DFT results

compound & system & theory & remark & result \\
\hline
bare Al(111) & gain peak (mostly the antisymmetric C-H stretch of CH3 bonded to N; the highest in wavenumber of 5 such) in the infrared difference spectrum (after less before, reacting groups only, field normal to the surface, 20 cm-1 line width) of the step Hf(NMe2)4 → Hf(NMe2)3* + NMe2*, 1.1 nm² cell & r²SCAN+rVV10 & such values missed their lab check in r2SCAN+rVV10; the product may have lower forms & harmonic vibrational wavenumber ν̃ 3079 cm^-1 \\
amorphous indium gallium zinc oxide with an atomic ratio of In:Ga:Zn = 1:4:1 & O atom (bonded to 2 In and 2 Ga; to 1 In and 2 Ga without the defect; 3.36 Å from the defect) at an O vacancy holding one H (charge -1; as H on metal; the missing O was bonded to 1 In and 2 Ga; nearest metals In at 1.8 Å, Ga at 1.8 Å, Ga at 2.4 Å, Ga at 3.2 Å and Ga at 3.3 Å) & LAK on r²SCAN geometries & such values missed their lab check; a learned potential made the glass; metals trap two of the electrons, and in HSE06 such forms are almost never as stable as charge +1 & NQCC C_Q for ¹⁷O 2.70 MHz \\
aqueous Si-C bond breaking with water as the reactant (SiF₃-CH₂Si(OH)₃ cluster for SiC or SiCO) & associative route in pure H₂O, 3 explicit waters in addition to the reactants & ωB97M-V/SMD//B3LYP-D4 & this method missed its lab check; no saddle was found, so a constrained structure stands in for it & activation free energy from the separated reactants to the first transition state (Si–O bond formation) at 25 °C 20.9 kJ mol⁻¹ \\
outward diffusion of F at the Si-terminated ZrSi2(021) surface & axes c < a < b, the most weakly bound atom of an adsorbed layer of 9.8 F atoms/nm² (6 per cell), with the others left on the surface, from its most stable site 2.58 to 5.16 Å deep to that up to 2.58 Å deep & BEEF-vdW on rescaled rev-vdW-DF2 geometries & not checked against measurements; a lower minimum on the inner side makes the barrier from there higher; the saddle leads to a state with another adatom moved & overall ΔE‡ (no ZPE correction) 0.64 eV \\
Pca2₁ Hf₀.₅Zr₀.₅O₂ with 6.25% Ba on cation sites, compensated by vacancies on 3.12% of O sites & (001)-oriented film at +2% epitaxial strain, biaxial, one Hf₁₅Zr₁₅Ba₂O₆₂ special quasirandom structure, uniform switching through the Pbcm phase, oxygen ions passing through the cation planes & HSE06 on r²SCAN+rVV10 geometries & not checked against measurements & polarization switching barrier 160.9 meV per formula unit \\
the aqueous cleavage of the Si-N bond of SiF2-NH in the ring SiF2NH(SiH2NH) (a cluster model of silicon nitride) by HF with H3O⁺ & 3 further explicit waters, etchant at 1 mol/L, its parts already together, associative path & ωB97M-V/SMD//B3LYP-D4 & this method missed its lab check & ΔE_elec of the reactant complex vs. separated reactants -34.8 kJ mol⁻¹; relative electronic energy of TS1 (Si–F formation and H transfer, separated reactants set to zero) -33.1 kJ mol⁻¹; electronic energy change from the separated reactants to the first intermediate (adduct) -163.8 kJ mol⁻¹; electronic energy of the second intermediate (adduct) relative to the isolated reactants -164.2 kJ mol⁻¹; product complex (PC) electronic energy relative to infinitely separated reactants -227.8 kJ mol⁻¹ \\
hydroxyl-covered wurtzite-type ZnO(0001) bearing 5.6 bridge-bonded OH groups per square nanometer & surface Zn atom (bonded to 4 O; 1.3 Å below the adsorbate-free surface's top heavy atom; one of 2 alike) beside reacted HCl (split into Cl (on Zn) and H (on O)), adsorbate coverage of 0.92 per nm² & HSE06 ΔSCF on r²SCAN+rVV10 geometries & its lab check passed, but had no case like this; the slab has an unscreened polarization field; the slab's own field lowers the top's lines by roughly 0.2 eV against the substrate's; its calibration, in a metal, may not carry over; other products may be lower & Zn 2p3/2 binding energy (referenced to the vacuum level of the adsorbate-free surface, calibrated to one measured line) 1024.64 eV \\
the reaction BHCl2* → BCl2* + H* on Rh(100) & - & r²SCAN+rVV10//rev-vdW-DF2 & the same calculation in rev-vdW-DF2 missed its lab check; the saddle is mainly another motion than the bond's breaking; further bonds break past the saddle & energy barrier for the surface reaction from the adsorbed initial state 0.00 eV; transition-state energy referenced to the vapor-phase reactant -2.33 eV \\